Computed values

Formula, System, Theory, Remark, Fermi contact term of the ¹¹⁹Sn hyperfine interaction [MHz], Anisotropic ¹¹⁹Sn hyperfine coupling constant b (A∥ = a + 2b) [MHz]
rutile tin dioxide, "Co_Sn, charge +1, spin 1, about C2v symmetry, nucleus: Sn with 6 O at 2.03 to 2.28 Å, 3.92 Å from the atom with the most spin, mean of 2 alike", HSE, the ground state is unsure; the isotropic part lacks core polarization, 36.2, 2.41